## Nb4 Ta1 W1 in P2/m
optB88-vdW results
remark: doubtful: it includes the strain energy of another functional's geometry
energy of mixing from Nb2W and Nb2Ta in the I4/mmm structure: 6.471 meV/atom

## Au2 Br3 I1 Li6 in C2
DFT-PBEsol results
mean electronic relative permittivity: 5.513
long-wavelength refractive index (mean over directions): 2.348

## B2 Ru2 Tb1 in I4/mmm
DFT-PBEsol results
density of states within about 0.2 eV of the Fermi level: 1.658 states/eV per atom
spin polarisation near the Fermi level: -65.21 %
largest spin moment on one atom: 5.954 μB

## La1 S4 Sc3 in Pm-3m, (001)-plane biaxial strain: +1.5%
DFT-HSE06 results
calculated band gap: 0.00 eV

## cubic Laves phase YIr2
DFT-r2SCAN results
remark: without LO-TO splitting
top optical phonon: 221 cm⁻¹

## Br2 Cl1 In1 Sr1 in P21/m, (001)-plane biaxial strain: -1.2%
DFT-r2SCAN results
static permittivity: 10.3

## B4 Hf1 Sc1 in Immm
r2SCAN+SOC results
density of states within about 0.2 eV of the Fermi level: 0.184 states/eV per atom

## C2 Hf1 Ta1 in R-3m
DFT-r2SCAN results
resistivity from phonons at 300 K (in the basal plane): 17.35 μΩ cm
resistivity from phonons at 300 K (along c): 15.65 μΩ cm
electron-phonon coupling constant λ: 0.587
electrons' mean free path at 300 K: 6.263 nm